Computed values

Task: estimate the r2SCAN+rVV10 result for triethylaluminium adsorbed on a full inhibitor layer of (dimethylamino)trimethylsilane (bound by SiMe3(NMe2) → SiC5H14N* + ½ H2; 2.0 per nm²) on bare Mo(110) (1.54 nm² cell) (remark: the inhibitors move aside, over an unknown barrier).
Answer: shortest distance from the molecule's Al to the surface's Mo 2.72 Å, height of the precursor's Al above the undisturbed layer's top heavy atom -2.5 Å and net Bader charge of the adsorbed molecule -0.40 e